Calculated properties

NbVSe<sub>4</sub> [Pm], fixed NbMoSe<sub>4</sub> cell by LDA -> N(E) within ~0.2 eV of E<sub>F</sub> 0.970 states/eV per atom, near-E<sub>F</sub> spin polarization -7.31 %, largest local magnetic moment (spin contribution) 0.367 μB
Ga<sub>6</sub>As<sub>5</sub>Sb [Pm] by CAM-B3LYP -> theoretical band-gap energy 3.2 eV
wolframite-type NiMoO4 [P2/c], at 10 GPa by HSE06 -> cell volume per atom 10 A^3/atom
MgCdSc<sub>3</sub>Ag [I4/mmm], (110)-plane biaxial strain: -1% by GGA-PBEsol -> cell volume per atom 21 A^3/atom
ZnAs<sub>2</sub>Te [R3m] by BEEF-vdW -> bulk modulus B 38 GPa
Cu2Te [P21/c] by PET-MAD-S 1.6 (machine-learned potential) (remark: doubtful: it includes the strain energy of another functional's geometry) -> ΔH<sub>f</sub> 0.0 eV/atom; vs experiment: Cu2Te (phase not stated): formation enthalpy = -10 kcal/mol, or -0.145 eV/atom (298 K)
CsSrCO<sub>3</sub>F [P-6m2] by HSE06 -> lattice parameter a 5.397 Å, lattice parameter c 4.955 Å, density ρ 3.980 g/cm3, average distance from each atom to its closest neighbor 1.883 Å, shortest Sr–neighbor distance in the first coordination shell 2.478 Å, longest Sr–X distance (X = first-shell neighbor) 2.712 Å
C<sub>10</sub>H<sub>6</sub>Br<sub>2</sub>N<sub>2</sub>O<sub>4</sub> [P-1] by HSE06+D3 -> theoretical minimum direct energy gap 2.330 eV
SnGeSi<sub>4</sub>N<sub>8</sub> [Pm], [100] axis strained uniaxially by +1% by r²SCAN (remark: doubtful) -> directionally averaged hole effective mass (harmonic mean) 1.363 m_0
CoAg [R-3m], ferromagnetically ordered by HSE06 -> theoretical band-gap energy 0.0 eV
Cu<sub>2</sub>SrCaMg<sub>2</sub>Si<sub>2</sub>N<sub>6</sub> [C2] by HSE06 -> cell volume per atom 12 A^3/atom
BaSrZr<sub>2</sub>O<sub>6</sub> [R3m], pressurized to 20 GPa by HISS+SOC (remark: doubtful: the cell's symmetry or starting geometry may have kept it from a lower structure) -> theoretical band-gap energy 5.9 eV
Pb7SiC4 [P3m1] by HSE12 -> theoretical band-gap energy 0.0 eV
Hf<sub>3</sub>VCo<sub>2</sub>Ge<sub>3</sub> [Amm2] by HSE12s+SOC -> cell volume per atom 16 A^3/atom
VNb<sub>2</sub>MoSi<sub>4</sub> [Pmmm], pressurized to 12 GPa by GGA-PBEsol -> cell volume per atom 14 A^3/atom
Ti<sub>2</sub>NbCu<sub>6</sub> [P6/mmm], pressurized to 4.5 GPa by SCAN+rVV10 -> cell volume per atom 13 A^3/atom
K3Ag2AuAs2 [P2/c] by r²SCAN -> ΔH<sub>f</sub> -0.5 eV/atom
VReFe4 [F-43m], +2% biaxial strain in the (001) plane by r²SCAN (remark: doubtful) -> cell volume per atom 13 A^3/atom
RbLi2BrCl2 [Immm, orthorhombic] by HSE06 (remark: doubtful) -> directionally averaged hole effective mass (harmonic mean) 1.503 m_0
Mg<sub>4</sub>MnCd<sub>3</sub>S<sub>4</sub>Te<sub>4</sub> [Cm] by TPSSh -> largest local magnetic moment (spin contribution) 4.434 μB
BaSrHg2P2 [P-3m1] by r²SCAN -> density ρ 6.973 g/cm3, average distance from each atom to its closest neighbor 2.874 Å, lattice parameter a 4.469 Å, lattice parameter c 9.474 Å, average distance from the Hg site to its 3 nearest neighbors 2.670 Å
Fe3Al [Fm-3m], -1% biaxial strain in the (111) plane by PBEsol+SOC -> N(E) within ~0.2 eV of E<sub>F</sub> 0.907 states/eV per atom, largest local magnetic moment (spin contribution) 2.272 μB, highest atom-resolved orbital moment m<sub>L</sub> in absolute value 0.057 μB; vs experiment: unstrained Fe3Al (D03, Fm-3m): ordered moment = 1.46 μB (for Fe, 298 K, A site, neutron diffraction)
Ti<sub>4</sub>Ru<sub>3</sub>Cu [Fmmm] by BEEF-vdW (remark: doubtful: it includes the strain energy of another functional's geometry) -> ΔE relative to the Pmmm configuration 5.362 meV/atom
TiNbCo<sub>5</sub>Ni [Pmm2] by PET-OMat-S (machine-learned potential) (remark: without LO-TO splitting) -> highest Γ-point phonon frequency 268 cm-1